DFT results

r2SCAN meta-GGA predicts that NbRuIrCu (Pmmm) has a formation energy of -0.27 eV per atom.

LAK gives trigonal BiMgTlBr₆ (P312, no. 149) a formation energy of -1.33 eV per atom.